| Compound | Symmetry | Method | Remark | Total magnetic moment per atom [μB/atom] |
|---|---|---|---|---|
| Ni4ZrHf2Si4 | Immm | PBEsol | - | 0.00 |
| RuTi12Zr3Ba16O48 | P1 | r²SCAN | the magnetic order is undecided | 0.03 |
| PtPd2Nb | I4/mmm | r²SCAN | - | 0.00 |
| PbSrSe2 | P4/mmm | r2SCAN+rVV10 | - | 0.00 |
| Tm3Cu4Si4 | Immm | r²SCAN | 4f moments left out | 0.00 |
| tetragonal InTlSe2 | - | r2SCAN+rVV10 | - | 0.00 |
| orthorhombic W3Y2O12 | Pbcn | r²SCAN | - | 0.00 |
| Hf8CN4 | R-3m | r²SCAN | - | 0.00 |